Computed values

Compound & Case & Functional & Remark & Result \\
\hline
the aqueous cleavage of the Si-N bond of Si(NHSiH3)2F-NHSiH3 (a cluster model of silicon nitride) by water (helped by acetic acid) & 3 further explicit waters, etchant at 1 mol/L, associative path & LC-ωPBE-D3(BJ)/SMD//B3LYP-D4 & this method missed its lab check; ωB97M-V's Si-N barriers are far below those from measured etch rates & Gibbs energy of activation at 25 °C taken as the largest increase from the reactants or any preceding minimum 44.7 kJ mol⁻¹; log10 of the per-bond transition state theory rate in s⁻¹ at 25 °C in 1 M etchant 5.0 \\
aqueous cleavage of the Si-O bond of SiF-O at a corner of the prism Si6O9, on the edge between its two triangles, whose other corners bear H (a cluster model of SiO2) by water (helped by H3PO4) & 3 additional explicit H₂O, etchant at 1 mol L⁻¹, associative reaction path & ωB97M-V/SMD//B3LYP-D4 & this method missed its lab check & Gibbs energy of activation at 25 °C taken as the largest increase from the reactants or any preceding minimum 71.6 kJ mol⁻¹; log10 of the per-bond transition state theory rate in s⁻¹ at 25 °C in 1 M etchant 0.3; log_10 of the second-order transition-state theory rate constant per bond in M⁻¹ s⁻¹ (25 °C, dilute limit) 0.3 \\
Ga-P bond breaking by H$_{3}$PO$_{4}$(aq) in GaP modeled as a Ga(OH)$_{2}$(H$_{2}$O)-PH$_{2}$ cluster & +1 explicit H₂O, etchant 1 mol/L, metal coordinates the incoming group first & LC-ωPBE-D3(BJ)/SMD//B3LYP-D4 & this method missed its lab check; the metal has fewer neighbors than in many solids, so may react far more easily than its film; the metal may hold too few waters; ωB97M-V's barriers on metals are below measured ones & Gibbs energy of activation at 25 °C taken as the largest increase from the reactants or any preceding minimum 46.8 kJ mol⁻¹; log10 of the per-bond transition state theory rate in s⁻¹ at 25 °C in 1 M etchant 4.6 \\
the aqueous cleavage of the Si-H bond of SiH2(NH2)-H (a cluster model of hydrogen-rich nitride or polysilazane) by F⁻ & 3 further explicit waters, etchant at 1 mol/L, associative path & PBE0-D3(BJ)/SMD//B3LYP-D4 & this method missed its lab check & Gibbs energy of activation at 25 °C taken as the largest increase from the reactants or any preceding minimum 65.1 kJ mol⁻¹; log10 of the per-bond transition state theory rate in s⁻¹ at 25 °C in 1 M etchant 1.4 \\
oxidation of the Si–Ge bond in the SiGe cluster model SiH$_{2}$(OH)-GeH$_{3}$ by H$_{2}$SO$_{5}$ in aqueous solution & multi-step oxidation pathway, 3 extra explicit waters, 1 mol L⁻¹ pre-associated etchant & r²SCAN-D4/SMD//B3LYP-D4 & this method missed its lab check; a lower path may exist; ωB97M-V's barriers for Ge and SiGe are far above those from measured etch rates & Gibbs energy of activation at 25 °C taken as the largest increase from the reactants or any preceding minimum 62.1 kJ mol⁻¹; per-bond log10 TST rate (rate in s⁻¹) for 1 M preassociated etchant at T = 25 °C 1.9 \\
aqueous cleavage of the Sc-N bond of ScCl$_{2}$(H$_{2}$O)-NHSc(OH)$_{2}$(H$_{2}$O) (a cluster model of ScN) by H$_{2}$O$_{2}$ (keeping its O-O bond) & 3 additional explicit water molecules, 1 M etchant, alternative to the lowest pathway found, incoming group binds to the metal first & LC-ωPBE-D3(BJ)/SMD//B3LYP-D4 & this method missed its lab check; the metal has fewer neighbors than in many solids, so may react far more easily than its film; the metal may hold too few waters; ωB97M-V's barriers on metals are below measured ones; forms with a further bridge, which can be much lower, were left out & Gibbs energy of activation at 25 °C taken as the largest increase from the reactants or any preceding minimum 60.1 kJ mol⁻¹ \\
oxidation of the Si-H bond of Si(GeH$_{3}$)$_{3}$-H (SiGe cluster model) by H$_{2}$O$_{2}$(aq) with F⁻(aq) & cluster + 3 explicit waters, 1 mol dm⁻³ etchant as a preassociated complex, competing non-lowest path, multistep oxidation & r²SCAN-D4/SMD//B3LYP-D4 & this method missed its lab check & Gibbs energy of activation at 25 °C taken as the largest increase from the reactants or any preceding minimum 83.4 kJ mol⁻¹ \\
cleavage of the Zr–O bond of the zirconium silicate cluster model ZrF$_{3}$-OSi(OH)$_{3}$ by HF$_{2}$⁻ in water & 3 additional explicit water molecules, 1 M etchant, pathway in which the metal first binds the incoming group & LC-ωPBE-D3(BJ)/SMD//B3LYP-D4 & this method missed its lab check; the metal has fewer neighbors than in many solids, so may react far more easily than its film; the metal may hold too few waters; ωB97M-V's barriers on metals are below measured ones; forms with a further bridge, which can be much lower, were left out & Gibbs energy of activation at 25 °C taken as the largest increase from the reactants or any preceding minimum 42.8 kJ mol⁻¹; log10 of the per-bond transition state theory rate in s⁻¹ at 25 °C in 1 M etchant 5.3 \\
aqueous-phase reaction of OH⁻ with SiH$_{2}$(SiH$_{3}$)-SiH$_{3}$ (Si cluster model) that breaks the Si-Si bond & no additional explicit waters, 1 M etchant, associative pathway & PBE0-D3(BJ)/SMD//B3LYP-D4 & this method missed its lab check; with so few waters the barrier may be far off & Gibbs energy of activation at 25 °C taken as the largest increase from the reactants or any preceding minimum 32.3 kJ mol⁻¹; log10 of the per-bond transition state theory rate in s⁻¹ at 25 °C in 1 M etchant 7.1 \\
aqueous cleavage of the Si-Si bond of SiF3-SiH2CH3 (a cluster model of carbon-doped silicon) by F⁻ & 3 additional explicit H₂O, etchant at 1 mol L⁻¹, associative reaction path & r²SCAN-D4/SMD//B3LYP-D4 & this method missed its lab check & Gibbs energy of activation at 25 °C taken as the largest increase from the reactants or any preceding minimum 84.9 kJ mol⁻¹; log10 of the per-bond transition state theory rate in s⁻¹ at 25 °C in 1 M etchant -2.1 \\
aqueous-phase hydrolysis of the Si-O linkage by H$_{3}$O⁺ in the Si(OH)$_{2}$F-OSi(OH)$_{3}$ cluster representing SiO$_{2}$ & 2 additional explicit H₂O, etchant at 1 mol L⁻¹, associative reaction path & LC-ωPBE-D3(BJ)/SMD//B3LYP-D4 & this method missed its lab check; probably too high, as the hydronium must stay beside the bond & Gibbs energy of activation at 25 °C taken as the largest increase from the reactants or any preceding minimum 83.1 kJ mol⁻¹; log10 of the per-bond transition state theory rate in s⁻¹ at 25 °C in 1 M etchant -1.8 \\
aqueous-phase Si–C scission by F⁻ in the SiF$_{3}$-CH$_{2}$Si(OH)$_{3}$ cluster model of SiC or SiCO & explicit solvation by 3 further H2O, 1 mol dm⁻³ etchant, associative mechanism as an alternative to the lowest route found & ωB97M-V/SMD//B3LYP-D4 & this method missed its lab check; the vibrations don't confirm a saddle & Gibbs energy of activation at 25 °C taken as the largest increase from the reactants or any preceding minimum 127.5 kJ mol⁻¹ \\
aqueous cleavage of the Si-O bond of Si(OH)2-O in the ring Si(OH)2O(SiH2O)3 (a cluster model of SiO2) by F⁻ with NH4⁺ & 3 additional explicit water molecules, 1 M preassociated etchant, associative pathway & LC-ωPBE-D3(BJ)/SMD//B3LYP-D4 & this method missed its lab check & Gibbs energy of activation at 25 °C taken as the largest increase from the reactants or any preceding minimum 66.6 kJ mol⁻¹; per-bond log10 TST rate (rate in s⁻¹) for 1 M preassociated etchant at T = 25 °C 1.1 \\
the aqueous cleavage of the Si-Si bond of SiF3-SiH2OH (a cluster model of silicon) by water & 3 further explicit waters, in pure water, associative path & PBE0-D3(BJ)/SMD//B3LYP-D4 & this method missed its lab check & Gibbs energy of activation at 25 °C taken as the largest increase from the reactants or any preceding minimum 93.0 kJ mol⁻¹; log10 of the per-bond transition state theory rate in s⁻¹ at 25 °C in pure H2O -3.5 \\
aqueous-phase H$_{2}$O$_{2}$/HCl oxidation of the Si–Si bond in a SiH(OH)$_{2}$-SiH$_{3}$ cluster representing silicon & multi-step oxidation pathway, 3 extra explicit waters, 1 mol L⁻¹ pre-associated etchant & ωB97M-V/C-PCM//B3LYP-D4 & this method missed its lab check & Gibbs energy of activation at 25 °C taken as the largest increase from the reactants or any preceding minimum 89.2 kJ mol⁻¹; per-bond log10 TST rate (rate in s⁻¹) for 1 M preassociated etchant at T = 25 °C -2.8 \\
rupture of the Si–N linkage of Si(NH$_{2}$)(OH)$_{2}$-N(SiH$_{3}$)$_{2}$, a molecular model of silicon nitride, by F⁻ together with NH$_{4}$⁺ in aqueous medium & extra explicit H2O: 3, etchant: 1 mol/L, preassociated, mechanism: associative, path: alternative to lowest found & PBE0-D3(BJ)/SMD//B3LYP-D4 & this method missed its lab check; ωB97M-V's Si-N barriers are far below those from measured etch rates & Gibbs energy of activation at 25 °C taken as the largest increase from the reactants or any preceding minimum 58.3 kJ mol⁻¹ \\
the aqueous cleavage of the Si-Br bond of Si(SiH3)3-Br (a cluster model of silicon after a halogen's etch) by water & 2 further explicit waters, in pure water, associative path & PBE0-D3(BJ)/SMD//B3LYP-D4 & this method missed its lab check; rough, as its top isn't a saddle & Gibbs energy of activation at 25 °C taken as the largest increase from the reactants or any preceding minimum 26.9 kJ mol⁻¹; log10 of the per-bond transition state theory rate in s⁻¹ at 25 °C in pure H2O 8.1 \\
breaking of the Ge-O bond in a cluster model of GeO, Ge(OH)-OGeOH, on reaction with HF$_{2}$⁻ in the aqueous phase & explicit solvation by 3 further H2O, 1 mol dm⁻³ etchant, associative mechanism as an alternative to the lowest route found & ωB97M-V/C-PCM//B3LYP-D4 & this method missed its lab check; rough, as a constrained structure stands in for a saddle & Gibbs energy of activation at 25 °C taken as the largest increase from the reactants or any preceding minimum 60.3 kJ mol⁻¹ \\
wet-etch step in which aqueous OH⁻ breaks the Si-H bond of SiGe (modeled as the cluster SiH(GeH$_{3}$)(OH)-H) & 3 additional explicit H₂O, etchant at 1 mol L⁻¹, associative reaction path & r²SCAN-D4/SMD//B3LYP-D4 & this method missed its lab check & Gibbs energy of activation at 25 °C taken as the largest increase from the reactants or any preceding minimum 54.4 kJ mol⁻¹; log10 of the per-bond transition state theory rate in s⁻¹ at 25 °C in 1 M etchant 3.3 \\
aqueous hydrolysis of the silicon–nitrogen bond by H2O in silicon nitride modeled as the SiF$_{3}$-N(SiH$_{3}$)$_{2}$ cluster & microsolvated by 6 additional waters, in pure water, associative channel, not the lowest located & ωB97M-V/C-PCM//B3LYP-D4 & this method missed its lab check; ωB97M-V's Si-N barriers are far below those from measured etch rates & Gibbs energy of activation at 25 °C taken as the largest increase from the reactants or any preceding minimum 42.7 kJ mol⁻¹ \\
reaction GeH$_{3}$-H + HF$_{2}$⁻ in water with NH$_{4}$⁺, breaking the Ge-H bond & 3 more waters included explicitly, 1 mol dm⁻³ etchant with its components already associated, proceeds directly with no adduct & DLPNO-CCSD(T)/CBS//B3LYP-D4 plus ωB97M-V/SMD solvation & this method missed its lab check; ωB97M-V's barriers for Ge and SiGe are far above those from measured etch rates & Gibbs energy of activation at 25 °C taken as the largest increase from the reactants or any preceding minimum 144.1 kJ mol⁻¹; per-bond log10 TST rate (rate in s⁻¹) for 1 M preassociated etchant at T = 25 °C -12.4 \\
breaking of the Ge-O bond in a cluster model of GeO$_{2}$, Ge(OH)$_{3}$-OGe(OH)$_{3}$, on reaction with HF$_{2}$⁻ in the aqueous phase & no additional explicit waters, 1 M etchant, associative pathway & PBE0-D3(BJ)/SMD//B3LYP-D4 & this method missed its lab check; the vibrations don't confirm a saddle; with so few waters the barrier may be far off & Gibbs energy of activation at 25 °C taken as the largest increase from the reactants or any preceding minimum 35.3 kJ mol⁻¹; log10 of the per-bond transition state theory rate in s⁻¹ at 25 °C in 1 M etchant 6.6 \\
Si-N bond breaking by H$_{3}$PO$_{4}$(aq) in SiCN modeled as a SiF$_{3}$-NHSi(CH$_{3}$)$_{3}$ cluster & explicit solvation by 3 further H2O, 1 mol dm⁻³ etchant, associative mechanism as an alternative to the lowest route found & ωB97M-V/C-PCM//B3LYP-D4 & this method missed its lab check; rough, as a constrained structure stands in for a saddle; ωB97M-V's Si-N barriers are far below those from measured etch rates & Gibbs energy of activation at 25 °C taken as the largest increase from the reactants or any preceding minimum 68.0 kJ mol⁻¹ \\
Si–N bond scission by NH$_{4}$⁺/HF$_{2}$⁻ in water for the SiH(OH)$_{2}$-NHSiH$_{3}$ cluster model of silicon nitride & extra explicit H2O: 3, etchant: 1 mol/L, preassociated, mechanism: associative, path: alternative to lowest found & LC-ωPBE-D3(BJ)/SMD//B3LYP-D4 & this method missed its lab check; ωB97M-V's Si-N barriers are far below those from measured etch rates & Gibbs energy of activation at 25 °C taken as the largest increase from the reactants or any preceding minimum 49.5 kJ mol⁻¹ \\
SiH$_{2}$(OH)-GeH$_{3}$ Si-Ge bond oxidation by peracetic acid (PAA) with HF in water, cluster model of SiGe & 3 further explicit waters, etchant at 1 mol/L, its parts already together, a second alternative to the lowest path found, multistep oxidation & LC-ωPBE-D3(BJ)/SMD//B3LYP-D4 & this method missed its lab check; ωB97M-V's barriers for Ge and SiGe are far above those from measured etch rates & Gibbs energy of activation at 25 °C taken as the largest increase from the reactants or any preceding minimum 109.3 kJ mol⁻¹ \\
Sn-O bond breaking by HF(aq) in SnO$_{2}$ modeled as a Sn(OH)$_{3}$-OSn(OH)$_{3}$ cluster & 6 additional explicit water molecules, 1 M etchant, pathway in which the metal first binds the incoming group & ωB97M-V/SMD//B3LYP-D4 & this method missed its lab check; the vibrations don't confirm a saddle; the metal has fewer neighbors than in many solids, so may react far more easily than its film; the metal may hold too few waters; ωB97M-V's barriers on metals are below measured ones; forms with a further bridge, which can be much lower, were left out & Gibbs energy of activation at 25 °C taken as the largest increase from the reactants or any preceding minimum 56.6 kJ mol⁻¹; log10 of the per-bond transition state theory rate in s⁻¹ at 25 °C in 1 M etchant 2.9 \\
the aqueous cleavage of the Zr-O bond of Zr(OH)2F-OZr(OH)3 (a cluster model of ZrO2) by HF & 3 further explicit waters, etchant at 1 mol/L, a path on which the metal first binds the new group & LC-ωPBE-D3(BJ)/SMD//B3LYP-D4 & this method missed its lab check; the metal has fewer neighbors than in many solids, so may react far more easily than its film; the metal may hold too few waters; ωB97M-V's barriers on metals are below measured ones; forms with a further bridge, which can be much lower, were left out & Gibbs energy of activation at 25 °C taken as the largest increase from the reactants or any preceding minimum 50.9 kJ mol⁻¹; log10 of the per-bond transition state theory rate in s⁻¹ at 25 °C in 1 M etchant 3.9 \\
aqueous cleavage of the Si-O bond of Si((CH2)3NH2)(OH)2-OSiH3 (a cluster model of a low-k film or a silane's monolayer) by acid hydrolysis with H3O⁺ & 3 additional explicit H₂O, etchant at 1 mol L⁻¹, associative reaction path & LC-ωPBE-D3(BJ)/SMD//B3LYP-D4 & this method missed its lab check & Gibbs energy of activation at 25 °C taken as the largest increase from the reactants or any preceding minimum 89.7 kJ mol⁻¹; log10 of the per-bond transition state theory rate in s⁻¹ at 25 °C in 1 M etchant -2.9 \\
cleavage of the Si–O bond in Si(CH$_{3}$)F$_{2}$-OSiH$_{3}$, a molecular model of low-k organosilicate glass, by aqueous HF & explicit solvation by 3 further H2O, 1 mol dm⁻³ etchant, associative mechanism as an alternative to the lowest route found & PBE0-D3(BJ)/SMD//B3LYP-D4 & this method missed its lab check & Gibbs energy of activation at 25 °C taken as the largest increase from the reactants or any preceding minimum 56.0 kJ mol⁻¹ \\
the aqueous cleavage of the Sc-O bond of Sc(OH)2(H2O)-OSi(OH)3 (a cluster model of a silicate of Sc) by F⁻ & 3 further explicit waters, etchant at 1 mol/L, a path on which the metal first binds the new group & PBE0-D3(BJ)/SMD//B3LYP-D4 & this method missed its lab check; the metal has fewer neighbors than in many solids, so may react far more easily than its film; the metal may hold too few waters; ωB97M-V's barriers on metals are below measured ones; forms with a further bridge, which can be much lower, were left out & Gibbs energy of activation at 25 °C taken as the largest increase from the reactants or any preceding minimum 37.9 kJ mol⁻¹; log10 of the per-bond transition state theory rate in s⁻¹ at 25 °C in 1 M etchant 6.2 \\
the aqueous oxidation of the Si-Si bond of SiF3-Si(SiH3)2GeH3 (a cluster model of SiGe) by HO2⁻ & 3 further explicit waters, etchant at 1 mol/L, an alternative to the lowest path found, multistep oxidation & r²SCAN-D4/SMD//B3LYP-D4 & this method missed its lab check; rough, as a constrained structure stands in for a saddle & Gibbs energy of activation at 25 °C taken as the largest increase from the reactants or any preceding minimum 32.4 kJ mol⁻¹ \\
aqueous cleavage of the Si-Si bond of SiH2-Si on an edge of a ten-atom cage cut from silicon and capped with H, as on a (100) face (a cluster model of silicon) by acid hydrolysis with H3O⁺ & 3 extra explicit H2O, [etchant] = 1 M, direct route, no adduct & PBE0-D3(BJ)/SMD//B3LYP-D4 & this method missed its lab check; probably too high, as the hydronium must stay beside the bond & Gibbs energy of activation at 25 °C taken as the largest increase from the reactants or any preceding minimum 170.8 kJ mol⁻¹; log10 of the per-bond transition state theory rate in s⁻¹ at 25 °C in 1 M etchant -17.1 \\